Simulation summary

At the HSE03 level, a neutral Si vacancy (site 1 of 3) in SnGe2Si3N8 (space group Pm) (28-atom cell) shows a calculated largest energy gap near the Fermi level of 0.665 eV and a calculated HOMO-LUMO energy gap ΔE$_{HL}$ of 0.665 eV. At the DFT-PBEsol level, As (space group Cmce, #64) shows a DOS within ~0.2 eV of E$_{F}$ of 0.087 states/eV per atom. At the hybrid DFT (HSE06) level, molybdenite (MoS$_{2}$) (space group P6$_{3}$/mmc, #194) shows a calculated largest energy gap near the Fermi level of 1.344 eV and a calculated HOMO-LUMO energy gap ΔE$_{HL}$ of 1.344 eV. At the B3LYP level, the (100) surface of orthorhombic LaScO3 (space group Pnma) (11.5 Å film) shows an E$_{vac}$ − E$_{CBM}$ of 1.53 eV. According to hybrid DFT (HSE06), a TaNbP$_{2}$(100) slab (space group Imm2, #44) (thickness t = 6.6 Å) has a calculated bandgap of 0.00 eV. At the PBEsol+D3(BJ) level, the (100) surface of Ga2AlAs3 (space group Imm2) (6.1 Å film) shows an E$_{vac}$ − E$_{CBM}$ of 4.77 eV. At the DFT-PBEsol level, FeNiC$_{2}$O$_{6}$ (space group R$\bar{3}$, #148) shows a ρ of 4.297 g/cm3, an average nearest-neighbor distance ⟨d$_{NN}$⟩ of 1.451 Å, an a of 4.621 Å, a c-axis lattice parameter of 14.71 Å, an average bond length from Fe to its 6 closest atoms of 2.086 Å and an average bond length from Ni to its 6 closest atoms of 2.067 Å. According to PBEsol+D3, a (0001)-oriented surface of quartz (SiO$_{2}$) (space group P3$_{2}$21, #154) (thickness t = 7.3 Å) has an E$_{vac}$ − E$_{VBM}$ of 8.56 eV. Experimentally, SiO2 (amorphous) has an ionisation energy of 9.4 eV. According to DFT-PBE, the (010) surface of SrZrGaSb (space group Amm2) (4.2 Å film) has an electron work function of 3.84 eV. According to HSE06@PBE, a (001) film of ZnF$_{2}$ (approximately 8 Å thick) has a calculated lowest direct band-gap energy E$_{dir}$ of 6.159 eV. According to DFT-PBE, a Ti substitutional on Nb in TaNbO$_{5}$ (space group Pm, #6) (substitution level 1/4) has an energy of substitution of 0.97 eV. According to PW91, the (10-10) surface of hcp Ru (space group P63/mmc) (11.7 Å film) (remark: doubtful: it includes the strain energy of another functional's geometry) has a surface energy σ of 2.87 J/m². According to LDA (VWN), a (111) film of PdAu$_{3}$ (approximately 9 Å thick, with Fe on the outermost Au sites) has a magnetic moment of 1.18 μ_B/atom. According to HSE06@PBE, the (001) surface of BaAg2SnS4 (space group I222) (4.2 Å film) has an E$_{vac}$ − E$_{CBM}$ of 3.50 eV. According to DFT-PBEsol, an As substitutional on N in anti-ReO3 Cu$_{3}$N (substitution level 1/8) (remark: doubtful) has an energy of substitution of 1.05 eV. At the r2SCAN+rVV10 level, WMoS$_{3}$Te (space group Imm2, #44) shows a calculated HOMO-LUMO energy gap ΔE$_{HL}$ of 0.193 eV. According to AM05, an In$_{2}$SeS(100) slab (space group Pmn2$_{1}$, #31) (thickness t = 8.1 Å) has an E$_{vac}$ − E$_{CBM}$ of 4.42 eV. At the DFT (LDA) level, SrZrTe$_{6}$ (space group Amm2, #38) (remark: doubtful: it includes the strain energy of another functional's geometry) shows a heat of formation of -0.72 eV/atom. According to DFT (LDA), Sc$_{2}$Ge$_{2}$S$_{5}$ (space group P$\bar{3}$m1, #164) has an electron effective mass of 0.36 m0. At the r2SCAN+D3(BJ) level, a sheet of α-SnO (2-layer-thick film) shows an E$_{vac}$ − E$_{CBM}$ of 3.47 eV. In the lab, SnO (P4/nmm) shows an electron affinity of 3.8 eV (printed film about 4 nm thick, UPS). According to SCAN, a neutral Li vacancy defect (site 2 of 2) in Li$_{2}$TaNbO$_{6}$ (space group R3, #146) (40-atom supercell, elemental reference states) (remark: doubtful: it includes the strain energy of another functional's geometry) has a defect formation enthalpy ΔH$_{f}$ of 5.65 eV. At the DFT-PBEsol level, FePtNi$_{6}$ (space group Fm$\bar{3}$m, #225) shows an average volume per atom of 11.2 Å³ per atom. According to DFT (LDA), O substituting for F (next to 1 Hg) in Cs2HgF4 (space group I4/mmm) (under -1.5% of biaxial strain in the (001) plane (on the ordered crystal's own axes), 1 in 20) has a net spin magnetization integrated over the cell of 1 μ_B and a highest spin magnetic moment among all atomic sites of 0.311 μ_B. According to HSE06@PBE, a sheet of Mo$_{2}$SSe$_{2}$Te (space group P2$_{1}$/m, #11) (2-layer-thick film) has a calculated lowest direct band-gap energy E$_{dir}$ of 1.873 eV.